K2O6Rb2SSe (P3m1, trigonal)
functional: hybrid DFT (HSE06)
remark: doubtful: it includes the strain energy of another functional's geometry
energy of mixing from K4SeSO6 and Rb4SeSO6 in the P3m1 structure: -3.461 meV/atom